First-principles data

When La/Nb co-substituted Pca2₁ ZrO2 (La on 6.25% of cation sites, Nb on 6.25% of cation sites) (zero stress, single Zr28La2Nb2O64 SQS, single domain, axis 1 ∥ long axis, axis 3 ∥ P (fluorite reference)) is calculated with HSE06 (remark: not checked against measurements), the second-order elastic constant C44 is 82 GPa, the second-order elastic constant C55 is 69 GPa and the second-order elastic constant C66 is 107 GPa.